Computed values

compound; symmetry; case; functional; result
CoBr₂ (cobalt bromide); -; 2D slab; optB88-vdW; net moment 0.98 μB/atom
beta-indium monoselenide; P6₃/mmc; -; MACE-MPA-0+D3(BJ) (machine-learned potential); volume 30.4 Å³/atom
CoC₂N₂S₂; -; 2D slab, ε_biax = +2% in plane; PBE; work function 4.57 eV
ZrSrN₂; R3̄m; under biaxial strain of -0.8% in the (0001) plane; LDA; volume 13.7 Å³/atom
Ni₇PdSi₈; Cm; -; RPBE; density of states within about 0.4 eV of the Fermi level 0.279 states/eV per atom
In2Al4N3Sb3; P3m1; at 6 GPa; rVV10+SOC; density of states within about 0.4 eV of the Fermi level 0.278 states/eV per atom
Ge2SbGaTe5; P3m1; -1.5% biaxial strain in the (0001) plane; LDA+SOC; density of states within about 0.2 eV of the Fermi level 0.363 states/eV per atom
Ti₂NbHfSi₄; Pmmm; P = 10 GPa; LAK; density of states within about 0.2 eV of the Fermi level 0.450 states/eV per atom
TiSnPb₂O₆; P4mm; -; HSE06; calculated band gap 3.50 eV
LuScO₃; R3̄c; -; PBE; energy of formation -3.29 eV/atom
ZnPb₂F₆; I4/mmm; P = 5 GPa; optB88-vdW; mean electron mass 0.95 m_e
ordered NiSi₀.₂₅Ge₀.₇₅; Pm; uniaxially strained by -1% along [001]; PBEsol; volume 12.8 Å³/atom